DFT results

Crystal  Symmetry  Theory  Magnetization M [μB per atom]
VPd5  P4/mmm  r2SCAN meta-GGA  0.0
MgSnN2  R-3m  r²SCAN+rVV10  0.0